First-principles data

When CsMoAsO6 (space group #46) is calculated with r2SCAN meta-GGA, the density is 5.38 g/cm³, the energy above competing phases is 27 meV/atom and the cohesive energy is 4.75 eV/atom.
We ran r2SCAN meta-GGA on RbVMoO6 (space group #1) (remark: without LO-TO splitting) and found that its highest zone-center phonon frequency is 962 cm⁻¹.